Calculated properties

## gallium nitride, pair made of a N self-interstitial and an Al dopant on a Ga site (N_i–Al_Ga), charge +1, spin 1, about Cs symmetry, nucleus: Ga with 4 N at 1.92 to 1.95 Å, 4.56 Å from the atom with the most spin, mean of 2 alike
r²SCAN on HSE06 geometries results
remark: the isotropic part lacks core polarization; in a test radical the isotropic part was over 25% off the all-electron value
isotropic hyperfine parameter a(⁶⁹Ga): 7.21 MHz
anisotropic part (A∥ − a_iso)/2 of the ⁶⁹Ga hyperfine interaction: 1.06 MHz

## IGZO (space group P2/m, No. 10), pair made of an O self-interstitial and a Sn dopant on a Ga site (O_i–Sn_Ga), Ga and Zn ordered in rows, charge 0, spin 1/2, about C1 symmetry, nucleus: Ga with 5 O at 1.84 to 2.06 Å, 1.84 Å from the atom with the most spin
hybrid DFT (HSE06) results
remark: this charge is never the stable one; the isotropic part lacks core polarization
isotropic hyperfine parameter a(⁶⁹Ga): -66.4 MHz
anisotropic part (A∥ − a_iso)/2 of the ⁶⁹Ga hyperfine interaction: 4.86 MHz

## β-Ga2O3 (space group C2/m), vacancy of Ga next to a vacancy of O, charge 0, spin 1/2, on the Ga site with 4 O at a mean 1.84 Å and the O site with 3 Ga at a mean 1.91 Å, about Cs symmetry, nucleus: Ga with 6 O at 1.96 to 2.03 Å, part of the defect, 3.67 Å from the atom with the most spin
hybrid DFT (HSE06) results
remark: the isotropic part lacks core polarization
isotropic hyperfine parameter a(⁶⁹Ga): -2.14 MHz
anisotropic part (A∥ − a_iso)/2 of the ⁶⁹Ga hyperfine interaction: 0.39 MHz

## zinc-blende GaAs (space group F-43m), interstitial H, charge 0, spin 1/2, about C3v symmetry, nucleus: Ga with 4 As at 2.44 to 2.46 Å, 5.86 Å from the atom with the most spin, mean of 3 alike
DD-PBE0 on HSE06 geometries results
remark: this charge is never the stable one; the isotropic part lacks core polarization
isotropic hyperfine parameter a(⁶⁹Ga): 109 MHz
anisotropic part (A∥ − a_iso)/2 of the ⁶⁹Ga hyperfine interaction: 2.76 MHz

## zinc-blende GaP (space group F-43m), vacancy of Ga, charge -2, spin 1/2, about C3v symmetry, nucleus: Ga with 4 P at 2.36 to 2.37 Å, 5.93 Å from the atom with the most spin, mean of 3 alike
hybrid DFT (HSE06) results
remark: the isotropic part lacks core polarization
isotropic hyperfine parameter a(⁶⁹Ga): 8.01 MHz
anisotropic part (A∥ − a_iso)/2 of the ⁶⁹Ga hyperfine interaction: 2.39 MHz